{"formula": "rhombohedral Cu₆Ge", "sg": "R-3", "xc": "DFT-r2SCAN", "bulk modulus [GPa]": 154}
{"formula": "hexagonal Hf₃Ti₂Ge₃ (11-22) surface", "sg": "P6₃/mcm", "xc": "DFT-r2SCAN", "work function Φ [eV]": 3.89}
{"formula": "monoclinic As₂Te₂S", "sg": "P2₁/c", "xc": "derived from HSE06, and from the study of doping limits (r²SCAN+rVV10, against HSE06's band edges)", "separation of the n-type and p-type Fermi-level pinning energies [eV]": 1.31}
{"formula": "Fe2AlO6", "sg": "P321", "xc": "DFT-r2SCAN", "degree of elongation of the equilibrium particle shape": 1, "area fraction of {0001} facets in the Wulff shape [%]": 0.0}